Calculated properties

We ran TASK on an O vacancy with added H and F near the interface of orthorhombic Hf0.5Zr0.5O2(100) on amorphous SiO2 (depth into orthorhombic Hf$_{0.5}$Zr$_{0.5}$O$_{2}$ from interface 1: 0.3 Å) (remark: one site in one model; the same calculation in HSE06 missed its lab check) and found that its (+2/0) charge transition level above the VBM of orthorhombic Hf$_{0.5}$Zr$_{0.5}$O$_{2}$ is 3.08 eV and its (0/-2) charge transition level above the VBM of orthorhombic Hf$_{0.5}$Zr$_{0.5}$O$_{2}$ is 4.53 eV.